orthorhombic BaMo$_{2}$O$_{6}$ (space group Pnma) was studied in r2SCAN, where its ΔH$_{f}$ equals -2.48 eV per atom. Within HSE06, rhombohedral Ga$_{6}$AlAs$_{7}$ (space group R3m) is found to have a calculated minimum direct energy gap of 1.46 eV. Within r2SCAN+rVV10, monoclinic Ga$_{3}$SbAs$_{2}$ (space group C2) is found to have a V/N of 24.4 Å³/atom. Within r2SCAN, hexagonal NiZn$_{2}$Al (space group P6$_{3}$/mmc) is found to have a V/N of 13.6 Å³/atom. Within r2SCAN, trigonal ZnAl$_{3}$O$_{5}$ (space group P3) is found to have a crystal density of 4.55 g/cc, a formation energy with respect to competing phases of 96 meV per atom, an atomisation energy per atom of 5.81 eV per atom and an electronic density of states at the Fermi level N(E$_{F}$) of 0.02 per eV per atom. monoclinic SnNb$_{2}$O$_{7}$ (space group C2/c) was studied in r2SCAN+rVV10, where its net magnetization equals 0.00 μB/atom. the cubic Mn$_{2}$NbAl (110) surface (space group Fm$\bar{3}$m) was studied in PBEsol, where its workfunction equals 4.69 eV. CuLa₂SiN₄ (space group C2/m) was studied in r2SCAN, where its ΔH$_{f}$ equals -1.09 eV per atom. orthorhombic Al$_{2}$TaO$_{5}$ (space group Pnnm) was studied in r2SCAN, where its ΔH$_{f}$ equals -3.06 eV per atom. cubic sodium metaniobate (space group Fd$\bar{3}$m) (compare: structure) was studied in LDA against the same structure relaxed again, where its relative energy ΔE$_{LDA}$ with respect to the trial's reported lower-energy structure equals 129 meV per atom. Within r2SCAN, rhombohedral Hf$_{5}$C$_{2}$ (space group R$\bar{3}$m) is found to have a crystal density of 12.73 g/cc, a formation energy with respect to competing phases of 30 meV per atom, an atomisation energy per atom of 7.35 eV per atom and an electronic density of states at the Fermi level N(E$_{F}$) of 0.46 per eV per atom. Within r2SCAN, rhombohedral Ca$_{4}$HfAs$_{4}$ (space group R$\bar{3}$m) is found to have a ΔH$_{f}$ of -1.16 eV per atom.